Simulation summary

* 4H-SiC (space group P6₃mc) with 1.56% of the Si atoms replaced by Se (7.6×10²⁰ cm⁻³), periodically repeated neutral dopants, k site coordinated by 4 C, r2SCAN lattice constants of the pristine host, site symmetry 3m, no SOC: r2SCAN (remark: not checked against measurements; another form is close in energy, and other methods may prefer it; other states lie between the host-like edges) computed dopant-induced band-gap change ΔEg between host-derived band edges -0.092 eV
* gaseous ZrCl3(dmae)⁺, doublet, rearranged, cation of: trichloro(2-dimethylaminoethoxo)zirconium: ωB97X-D3(BJ) q_Hirshfeld(Zr) 0.71 e, lowest Cl Hirshfeld atomic charge -0.17 e, most positive Hirshfeld charge on a single Cl atom -0.14 e, Hirshfeld spin population on the Zr atom 0.00, Hirshfeld spin population ρ_spin of each Cl 0.00
* Mg/Ti co-substituted wurtzite GaN with cation-site fractions of 16.7% Mg and 16.7% Ti, (0001) film, +2% epitaxial strain, one Ga₃₂Mg₈Ti₈N₄₈ SQS supercell, single-domain state: r2SCAN+rVV10 (remark: this method missed its lab check) clamped-film piezoelectric coefficient d33,f along the film normal 6.67 pm/V
* pristine TiN (100) facet, surface Ti atom (bonded to 5 N, and to C of the adsorbate; 0.1 Å below the adsorbate-free surface's top heavy atom) beside intact adsorbed CH2, surface coverage 0.86 nm⁻²: RPBE ΔSCF on r2SCAN+rVV10 geometries (remark: its lab check passed, but had no case like this; its calibration, in a metal, may not carry over) Ti 2p3/2 binding energy (referenced to the Fermi level, calibrated to one measured line) 454.87 eV
* gaseous CuC3F5O2 in the saturated vapor over solid Cu4(C3F5O2)4 (C3F5O2 has SMILES O=C([O-])C(F)(F)C(F)(F)F), molecular crystal, P1̄, Z = 2 (primitive cell), ordered model of the disordered structure: r2SCAN-D4//rev-vdW-DF2 (remark: the same calculation in rev-vdW-DF2 missed its lab check on differences between like compounds; melting and decomposition are ignored; this method overstates metal-organics' vapor pressures, on average over tenfold; the crystal's bond lengths may be wrong, to judge by measurements; a very soft mode may overstate the entropy and pressure) mole fraction x at the 1 Torr vapor-pressure temperature 7.4e-15
* α-quartz SiO₂ (P3₂21, no. 154), substitutional Ga on the Si site complexed with substitutional Ga on the Si site, charge -1, spin 1/2, about C1 symmetry, nucleus: Ga with 4 O at 1.77 to 1.92 Å, part of the defect, 1.92 Å from the atom with the most spin: PBEsol on HSE06 geometries ⁶⁹Ga quadrupolar coupling constant CQ 33.4 MHz, site spin magnetisation (Voronoi-cell integration) -0.007 electrons
* surface reaction cyclo[C(CH₂CH₃)CH(O)CHCHCH](ads) → EtCp(ads) + O(ads) on Rh(100): rev-vdW-DF2 C-O separation at the saddle point for the dissociating bond 2.02 Å, abs(ν_imag) at the TS, rigid slab 367 cm^-1, net Bader charge of the adsorbate at the transition state -0.77 e, E_ZPE(TS) − E_ZPE(IS) -0.09 eV
* hydroxylated m-HfO₂(1̄11) surface with 2.3 nm⁻² terminal and 2.3 nm⁻² bridging OH, reaction O-H* + AlHMe2 → O-AlMe2* + H2 (first ligand exchange), A_cell = 1.31 nm²: r2SCAN+rVV10 d_Al–O (newly formed bond, final state) 1.77 Å
* aqueous reaction Si(NH₂)₂(OH)-N(SiH₃)₂ + F⁻ + NH₄⁺ (Si–N cleavage, silicon nitride cluster model), microsolvated by 3 additional H2O, c(preassociated etchant) = 1 mol/L, associative path: r2SCAN-D4/SMD//B3LYP-D4 (remark: this method missed its lab check; the change with temperature is unreliable; probably overstates the barrier, as another protonated group would leave first; ωB97M-V's Si-N barriers are far below those from measured etch rates) log10 of the per-bond transition state theory rate in s⁻¹ at 80 °C with 1 M preformed etchant complex 3.3
* hafnium zirconium oxide (HfZrO₄) (Pc, no. 7), substitutional Sc on the Hf site complexed with substitutional Ti on the Hf site, polar orthorhombic phase, Hf and Zr in alternate (001) planes, charge 0, spin 1/2, about C1 symmetry, nucleus: Zr with 7 O at 2.03 to 2.26 Å, 3.16 Å from the atom with the most spin: DD-PBE0 on HSE06 geometries (remark: hardly checked against measurements for such a metal; a lower, rearranged state exists; the isotropic part lacks core polarization) ⁹¹Zr anisotropic hyperfine coupling constant b (A∥ = a + 2b) -0.26 MHz
* uncharged aqueous species [Bi(C₄H₃O₆)(H₂O)₃], roughly octahedral, singlet, ligand bound by 1 alcohol O and 2 carboxyl O, protonated at alcohol O; ligand, in any protonation state: L-tartrate: ωB97M-V/SMD//B3LYP-D4 with no outer waters E(HOMO) -9.567 eV, LUMO energy level (E_LUMO, potentially a diffuse state) 0.642 eV, solvation energy ΔE_solv in implicit solvent -274.3 kJ/mol, total dipole moment 24.44 D
* the reaction 3 WOF4(g) + 3/2 CH3CH2I(g) → W(s) + 2 WF6(g) + 3 CO(g) + 3 H2(g) + 3/2 HI(g): rev-vdW-DF2 (remark: this method missed its lab check, putting depositions too far uphill) ΔE_elec of reaction 7.13 eV, reaction free energy at 200 °C with each gas at 1 bar 3.29 eV, reaction free energy at 300 °C with each gas at 1 bar 2.67 eV, reaction free energy at 400 °C with each gas at 1 bar 2.04 eV
* adsorbate-free RuO₂(110), ordered monolayer of the sulfonic acid C8H18O3S (R-SO3H → RSO3* + H*, R = octyl, H* on a surface anion), 2-molecule cell, 5.1 molecules/nm²: optB88-vdW on rev-vdW-DF2 geometries (remark: not checked against measurements; r2SCAN+rVV10's magnetism here may be an artefact; not every molecule is bonded to the surface; protons moved, so the layer isn't quite the equation's product; without spin, though the layer may be magnetic) energy change per molecule on reaction of the gas with the uncoated surface (negative if energy is released) -2.95 eV
* reaction Ni(CH2CHCH2)(Cp)* → Ni(CH2CHCH2)* + (Cp)* on Ni-terminated δ-Ni2Si(100) (axes b < a < c) precovered with 13.4 Si per nm², slab cell with a surface area of 1.05 nm²: rev-vdW-DF2 (remark: this method missed its lab check on clean surfaces' barriers; the surface itself rearranges; DFT didn't follow the whole path) ETS − EIS, with the adsorbed reactant as initial state 0.47 eV
* cubic aluminum antimonide (AlSb) (F4̄3m, no. 216), Zn_Al substitutional defect at a 30° Shockley partial with Sb core, Burgers vector 1/6⟨112⟩, line along ⟨110⟩, glide plane (111), core structure: glide set, with its core atoms paired along the line, one defect per 17.5 Å of line: HSE06 on r2SCAN geometries (remark: the same calculation in r2SCAN missed its lab check in Si; includes the potential of a charged line, which depends on the cell) defect–dislocation binding energy at EF = EV + 0.14 eV, positive for attraction 0.33 eV, defect–dislocation binding energy at EF = EV + 1.01 eV, positive for attraction 0.33 eV
* a Si vacancy near the interface of Si2N2O on Si(001), 3.5 Å into the Si from interface 1, at a site bonded to 4 Si: HISS (remark: one site in one model; a nearby site is lower; a lower state of another sort isn't counted; a broken-symmetry spin state; the same calculation in HSE06 missed its lab check) Hubbard U of the defect level, U_eff, with q = +1 as the middle charge state 0.33 eV, Hubbard U of the defect level, U_eff, with q = 0 as the middle charge state 0.93 eV, Hubbard U of the defect level, U_eff, with q = -1 as the middle charge state 0.41 eV, Hubbard U of the defect level, U_eff, with q = -2 as the middle charge state 0.52 eV
* (0001) surface of β-Si₃N₄ bearing 6.0 NH₂ and 6.0 NH per square nanometer, band of the C-C stretch of CH3 bonded to C (mixed with the C-C stretch of C bonded to three C and Ru; the lower in wavenumber of 2 such; one mode per cell) at the reacting site after the step Ru(dmbd)(CO)3 → Ru(dmbd)(CO)2* + CO (dmbd = 2,3-dimethylbutadiene), 1.5 nm² per periodic cell: rev-vdW-DF2 (remark: the product may have lower forms) mean internuclear distance r of the bonds taking part in the stretch 1.503 Å
* W2C (P-31m), O trapped at a vacancy of C, the lowest of the inequivalent C sites, O next to 4 W and 2 C, including the vacancy's formation, O taken from O2 gas, removed C referred to the pure element: r2SCAN (remark: not checked against measurements) energy of solution ΔE_sol (ZPE not included) -1.11 eV, zero-point-corrected energy of solution ΔE_sol -1.04 eV
* breakdown of AlH₂(CH₃) already adsorbed on Al/Ru-terminated RuAl(110) into AlH₂* and CH₃*: rev-vdW-DF2 (remark: this method missed its lab check; the barrier may be far too high, as the path may not begin at the reactant's lowest pose; no saddle, as the path falls straight to the products) E_max of the proposed path vs. gas-phase reactant -2.72 eV
* amorphous-phase GeSe₂, reaction Se-Se + CH3OH → Se-OCH3 + H-Se of one molecule with one Se-Se bond, at one 2.36 Å bond picked for a low transition state, with the attacked Se bonded to 1 Ge and 1 Se, and the leaving Se to 1 Se and 1 Ge at an angle of 101° to the bond, with the molecule beside it, before it reacts: r2SCAN+rVV10 (remark: a learned potential made the glass) Bader charge on the attacked Se atom -0.22 e, AIM charge on the departing selenium atom -0.25 e, net Bader charge on the reacting molecule's O -1.18 e, net Bader charge on the transferring H 0.61 e
* rutile TiO₂ (P4₂/mnm, no. 136), substitutional Al on the Ti site complexed with the H interstitial, defect charge +1, electron spin 1/2, point symmetry ~C1: PBEsol on HSE06 geometries sum of Al atomic spin populations 0.00 electrons, sum of H atomic spin populations 0.00 electrons, sum of O atomic spin populations 1.09 electrons, sum of Ti atomic spin populations -0.08 electrons
* oxygen vacancy (V_O) in the vicinity of the GeO₂/Ge(001) interface, 2.7 Å from interface 1 on the amorphous GeO₂ side, bonded to 2 Ge atoms, EF at the valence-band top of Ge, relative to molecular O₂: HSE06 (remark: one site in one model; not checked against measurements) formation energy for a defect charge of 0 3.43 eV
* GaF₃(011̄2) carrying one additional GaF₃ formula unit, ligand transfer F* + Hhfac → hfac* + HF, which hands hfac to the added Ga atom (originally bonded to 6 F), 2.01 nm² slab cell: RPBE//r2SCAN+rVV10 (remark: not checked against measurements; a surface atom is also pulled from its site) ΔE_rxn from the most strongly bound state found to the separated products 0.66 eV
* Ga-Zn-O in the amorphous phase (Ga:Zn at. ratio 2:1), Zn atom (bonded to 4 O; 2.77 Å from the defect) at an O vacancy (charge 0; the missing O was bonded to 2 Ga and 2 Zn; nearest metals Ga at 1.6 Å, Ga at 1.8 Å, Zn at 2.5 Å, Zn at 2.6 Å and Zn at 2.8 Å): r2SCAN (remark: not checked against measurements; a learned potential made the glass; with the core hole its sign may differ) initial-state Zn 1s binding energy relative to the average for zinc in the defect-free film 0.11 eV, initial-state zinc 1s core-electron binding energy minus that of the same atom without the defect 0.16 eV
* a-InGaZnO (In:Ga:Zn = 2:1:2), O atom (bonded to 2 In, 1 Ga and 1 Zn; 2.76 Å from the defect) at interstitial H (charge -1; as a hydroxyl; nearest metals Zn at 2.6 Å, Zn at 2.7 Å, In at 2.7 Å, Ga at 3.0 Å and Zn at 3.2 Å): r2SCAN (remark: not checked against measurements; a learned potential made the glass; it may ionize in a larger cell; metals trap two of the electrons, and in HSE06 such forms are almost never as stable as charge +1; includes a lasting rearrangement of the glass; without the cell's charged background, about 0.2 eV higher per unit of positive charge; with the core hole its sign may differ) initial-state O 1s binding energy relative to the average for oxygen in the defect-free film 0.51 eV, initial-state oxygen 1s core-electron binding energy minus that of the same atom without the defect 0.03 eV
* trigonal intermetallic Pt₂Al₃ (P3̄m1, no. 164), isolated 0.42 nm thick (011̄2) slab, thickness of 6 atomic planes: r2SCAN optimized spacing between layers 1 and 2, counted from the top surface 0.194 Å, optimized spacing between layers 2 and 3, counted from the top surface 0.275 Å, optimized spacing between layers 3 and 4, counted from the top surface 1.407 Å
* a-La₂O₃/a-SiO₂ interface with a nearby oxygen vacancy, 3.1 Å deep in the a-La₂O₃ layer measured from interface 1, bonded to 4 La: HSE06 (remark: one site in one model; shallow levels aren't counted; a charge may be bound only by the small cell; a lower structure may be missing) stable charge state at the VBM of amorphous La₂O₃ 2 e, stable charge state with the Fermi level at the conduction band minimum of a-La₂O₃ -1 e
* aqueous oxidation of the Si-Si bond of SiF3-SiH2BH3⁻ (a cluster model of boron-doped silicon) by HO2⁻, 1 M etchant, +3 explicit H2O, multi-step oxidation: r2SCAN-D4/SMD//B3LYP-D4 (remark: this method missed its lab check; continuum solvation is poor at so high a charge) overall free-energy barrier ΔG‡ (25 °C, largest climb from the reactants or any earlier minimum) 25.5 kJ/mol, decadic logarithm of the Eyring–Polanyi rate per bond in s⁻¹ at 25 °C with etchant at 1 mol dm⁻³ 8.3
* c-BN, Sbᵢ diffusion, path: the lowest for long-range travel, charge -1: PBEsol (remark: not checked against measurements) migration barrier 5.43 eV
* the reaction SiBr* → Br* + Si* on Si-terminated ZrSi2(021) (axes c < a < b): harmonic transition-state theory on RPBE//rev-vdW-DF2 log10 of the forward rate coefficient in s⁻¹ at 200 °C 4.3, log10 of the forward rate coefficient in s⁻¹ at 300 °C 5.8, log10 of the forward rate coefficient in s⁻¹ at 400 °C 6.8, log10(k_rev/s⁻¹) at 300 °C, per site at unit coverages 4.0
* monolayer of AlGaSe₃ adopting the α-In₂Se₃ structure, layer sequence Se–Ga–Se–Al–Se from top to bottom, optimized from a polar initial structure, lower metal tetrahedrally and upper metal octahedrally coordinated: HSE06 on r2SCAN+rVV10 geometries (remark: not checked against measurements; another form is lower than the polar one) VBM with respect to the top-side vacuum level (at 0.28 of the way from Γ to M) -6.630 eV, M-point conduction-band minimum (CBM) measured from the upper-surface vacuum level -4.765 eV
* reaction Co(tmeda)Cl* + AlH3Cl* → CoH(tmeda)Cl* + AlH2Cl* on Al/Co-terminated CoAl(110), tmeda: tetramethylethylenediamine: harmonic transition-state theory on rev-vdW-DF2 (remark: this method missed its lab check on barriers; the program warned about an electronic state; only an estimate, as no saddle converged) log10(k_rev/s⁻¹) at 300 °C, per site at unit coverages 4.8